At the GGA-PBEsol level, 3C-silicon carbide shows a unit-cell edge length a of 13.07 angstrom. As measured, it has a = 4.36 Å (3C, 300 K).
At the GGA-PBE level, La substituting for Ca in C15 CaAl2 [Fd-3m] (25% La) shows a density of electronic states g(E) within roughly 0.4 eV on either side of the Fermi level of 0.529 states/eV per atom.
At the GGA-PBEsol level, Se substituting for S in copper disulfide [Pa-3] (6.25% Se) shows a density of electronic states g(E) within roughly 0.4 eV on either side of the Fermi level of 0.497 states/eV per atom.
According to MACE-MPA-0+D3(BJ) (machine-learned potential), AlTaN2O [Cc] (remark: doubtful: it relaxed to a cell whose proportions differ from the given one's by over 8%) has a volume per atom of 16.1 Å³/atom.
At the r2SCAN+SOC level, the HfZrN(100) surface [Pmn2_1] (4.9 Å film) shows a work function of 3.46 eV.
According to GGA-PBEsol, Hg substituting for Al in MgAlB4 [Immm] (1 in 4) has a substitution energy of 3.27 eV.
According to DFT-LDA, In substituting for Zn in ordered Mg0.6Zn0.4O [I4/mmm] (10% In) has a computed largest energy gap near the Fermi level of 1.849 eV and a computed electronic gap between occupied and empty levels of 0.000 eV.
At the revPBE+D3(BJ) level, the (111) surface of Au [Fm-3m] (21.2 Å film) shows a density of electronic states g(E) within roughly 0.2 eV on either side of the Fermi level of 0.298 states/eV per atom.